First-principles data

According to r2SCAN+rVV10, V_O defect in the interface region of SiO2 on Si(001) (0.0 Å into the Si from interface 1, total charge 0, reaction: Si-Si + H2 → Si-H + H-Si) (remark: one path at one site in one model; the reactants have a lower arrangement; the products have a lower arrangement; not checked against measurements) has a reaction energy, ΔE of -0.22 eV.